Calculated properties

| Formula | Symmetry | Theory | Free-carrier plasma frequency [eV] | RMS Fermi velocity [×10⁵ m/s] | λ × ρ<sub>0</sub> [×10⁻¹⁶ Ω m²] | ω<sub>p</sub>,min [eV] | Drude plasma energy (maximum over directions) [eV] | Resistivity scaling figure of merit ρλ for the best axis [×10⁻¹⁶ Ω m²] |
|---|---|---|---|---|---|---|---|---|
| GaInRh | No. 189 | DFT-r2SCAN | 4.40 | 6.35 | 17.5 | 3.90 | 4.63 | 16.6 |
| Pd<sub>2</sub>AgO<sub>4</sub> | No. 12 | DFT-r2SCAN | 1.63 | 1.80 | 38.2 | 0.44 | 2.07 | 22.8 |
| LaSi<sub>2</sub> (lanthanum disilicide) | No. 12 | DFT-r2SCAN | 2.39 | 4.79 | 43.2 | 2.06 | 2.60 | 37.4 |
| Fe<sub>2</sub>Sc<sub>6</sub>Ge | No. 71 | DFT-r2SCAN | 1.51 | 1.57 | 38.2 | 1.12 | 1.82 | 27.3 |